Simulation summary

Task: estimate the HSE06 ΔSCF on r2SCAN+rVV10 geometries result for a surface Zn atom (bonded to 3 O, and to O of the adsorbate; 1.5 Å below the adsorbate-free surface's top heavy atom) beside intact adsorbed CO2 on bare amorphous InGaZnO4 (coverage 0.86 per nm²) (remark: its lab check passed, but had no case like this; one small patch, and a learned potential made the glass; its calibration, in a metal, may not carry over; a bond of the surface opens).
Answer: core-level Zn 2p3/2 binding energy (from the vacuum level of the adsorbate-free surface, calibrated to one measured line) 1027.63 eV

Q: What does PBEsol ΔSCF on r2SCAN+rVV10 geometries give for a surface Zn atom (bonded to 3 O, and to Cl of the adsorbate; 1.4 Å below the adsorbate-free surface's top heavy atom; one of 3 alike) beside reacted BCl3 (split into BCl (on O) and 2 × Cl (on Zn)) on hydroxylated wurtzite ZnO(0001), with 5.6 bridging OH per nm² (coverage 0.92 per nm²) (remark: its lab check passed, but had no case like this; the slab has an unscreened polarization field; the slab's own field lowers the top's lines by roughly 0.2 eV against the substrate's; its calibration, in a metal, may not carry over; other products may be lower)?
A: The core-level Zn 2p3/2 binding energy (from the vacuum level of the adsorbate-free surface, calibrated to one measured line) is 1024.49 eV.